DFT results

r²SCAN predicts that LiCmOSe (No. 129) has an electron mass (in the ab plane) of 0.29 m_e and an electron mass (along c) of 0.91 m_e.
r²SCAN+rVV10 predicts that K3Pb2TaS6 (C2/m) has an electron mass (along a) of 2.3 m_e, an electron mass (along b) of 2.8 m_e and an electron mass (normal to the ab plane) of 4.1 m_e.
r²SCAN+rVV10 gives AgHoRaS3 (No. 12) an electron mass (along b) of 0.33 m_e, an electron mass (at 2° from c) of 0.40 m_e and an electron mass (at 2° from the normal to the bc plane) of 1.1 m_e.
r²SCAN+rVV10 gives HfK2MnSe4 (No. 10) an electron mass (along b) of 0.22 m_e, an electron mass (along [101]) of 1.1 m_e and an electron mass (at 8° from [10−1]) of 29 m_e.
r²SCAN+U predicts that MnFe2(PO4)3 (Pm) has an electron mass (along b) of 1.4 m_e and an electron mass (along a) of 10 m_e.
r²SCAN gives Cu6TaVSe8 (P-4m2) an electron mass (in the ab plane) of 1.8 m_e and an electron mass (along c) of 1.6 m_e.
r²SCAN+U+rVV10 gives Cl6CoCs2K (No. 71) an electron mass (along b) of 21 m_e and an electron mass (along c) of 25 m_e.
r²SCAN+rVV10 gives Ho2K2PaS6 (No. 12) an electron mass (at 9° from [10−1]) of 1.2 m_e, an electron mass (along b) of 1.4 m_e and an electron mass (at 3° from [101]) of 1.5 m_e.
r²SCAN+rVV10 gives Cl5Pu2 (No. 15) an electron mass (at 14° from the normal to the bc plane) of 17 m_e.
r²SCAN+rVV10 gives Au2S3Si (No. 58) an electron mass (along c) of 0.33 m_e, an electron mass (along a) of 0.69 m_e and an electron mass (along b) of 1.0 m_e.
r²SCAN+rVV10 gives C10H8Cu3I3N2S (No. 2) an electron mass (at 8° from [10−1]) of 2.6 m_e, an electron mass (at 12° from b) of 7.1 m_e and an electron mass (at 16° from [101]) of 32 m_e.
r²SCAN predicts that Cs2TiOF4 (Cmcm) has an electron mass (along a) of 12 m_e and an electron mass (along c) of 13 m_e.
r²SCAN gives Cl6CuNa2Rh (No. 146) an electron mass (in the ab plane) of 1.6 m_e and an electron mass (along c) of 1.0 m_e.
r²SCAN+rVV10 gives C14H24Br3CoN4 (No. 2) an electron mass (at 7° from the normal to the bc plane) of 3.9 m_e, an electron mass (at 14° from c) of 4.9 m_e and an electron mass (at 12° from the normal to the ac plane) of 6.6 m_e.
r²SCAN gives Th4PaO10 (I4/m) an electron mass (in the ab plane) of 4.5 m_e and an electron mass (along c) of 2.7 m_e.
r²SCAN gives Li3ScRh2O6 (C2/m) an electron mass (along b) of 1.3 m_e, an electron mass (normal to the ab plane) of 1.8 m_e and an electron mass (along a) of 3.6 m_e.